the gas-phase reaction Sr(C5Me5)2 + NH3 → Sr(C5Me5)(NH2) + C5Me5H was studied in r²SCAN-D4//PBE0-D3(BJ) (remark: not checked against measurements), where its molar enthalpy of reaction, Δ_rH_m, at 298 K equals 128.8 kJ/mol. Within ωB97M(2)//PBE0-D3(BJ), the gas-phase reaction ZnH2 → Zn + H2 (remark: not checked against measurements) is found to have a molar enthalpy of reaction, Δ_rH_m, at 298 K of -7.1 kJ/mol. the bimolecular gas-phase exchange GeCl4 + SiH2I2 → GeCl3I + SiH2ClI was studied in PBE0-D3(BJ)//ωB97X-D3(BJ) (remark: not checked against measurements), where its H(products) − H(reactants) at 298 K equals -20.4 kJ/mol. the gas-phase reaction WOI → WI + O was studied in r²SCAN+rVV10//PBE0-D3(BJ) (remark: not checked against measurements), where its 298 K enthalpy of reaction equals 726.5 kJ/mol. Within PBE0-D3(BJ), the gas-phase reaction ScBr3 + NH3 → ScBr2(NH2) + HBr (remark: not checked against measurements) is found to have a molar enthalpy of reaction, Δ_rH_m, at 298 K of 92.3 kJ/mol and a ΔrS(298 K, 1 bar) of 10 J/(mol K). Within r²SCAN-D4//ωB97X-D3(BJ), the gas-phase abstraction reaction of TiCl4 with CH3 to give TiCl3 and CH3Cl (remark: the same calculation in ωB97M-V missed its lab check on transition metals' reaction enthalpies) is found to have a H(products) − H(reactants) at 298 K of 64.8 kJ/mol. Within CCSD(T)//PBE0-D3(BJ), the gas-phase reaction Al(EtCp)I2 → Al(EtCp)I + I (remark: not checked against measurements) is found to have a 298 K enthalpy of reaction of 314.8 kJ/mol. Within PBE0-D3(BJ)//ωB97X-D3(BJ), the gas-phase ligand exchange Cu(acac)2 + AlCl3 → Cu(acac)Cl + Al(acac)Cl2 (acac: acetylacetonate) (remark: not checked against measurements) is found to have a H(products) − H(reactants) at 298 K of -121.1 kJ/mol.